{"compound": "Y3Ag2Ga", "space_group": "P4/mmm", "method": "r²SCAN", "Im ε_inter at ħω = 0.5 eV": 68, "Im ε_inter at ħω = 0.75 eV": 48, "Im ε_inter at ħω = 1 eV": 26, "Im ε_inter at ħω = 1.25 eV": 22, "Im ε_inter at ħω = 1.5 eV": 23, "Im ε_inter at ħω = 2 eV": 15}
{"compound": "AgCd2GaS4", "space_group": "I-42m", "method": "r²SCAN", "mean atoms-in-molecules (AIM) charge on Ag [e]": 0.43, "mean atoms-in-molecules (AIM) charge on Cd [e]": 0.95, "mean atoms-in-molecules (AIM) charge on Ga [e]": 1.33, "mean atoms-in-molecules (AIM) charge on S [e]": -0.91}
{"compound": "HfNi2Ir", "space_group": "P4/mmm", "method": "r²SCAN", "occupation n_5d per Hf atom": 3.2, "DOS-weighted average of E − EF over occupied Hf 5d states [eV]": -3.30, "occupation n_3d per Ni atom": 8.8, "DOS-weighted average of E − EF over occupied Ni 3d states [eV]": -1.92, "occupation n_5d per Ir atom": 8.1, "DOS-weighted average of E − EF over occupied Ir 5d states [eV]": -3.07}
{"compound": "Y4Rh3Cu", "space_group": "P4/mmm", "method": "r²SCAN", "volume per atom [Å³/atom]": 20.1}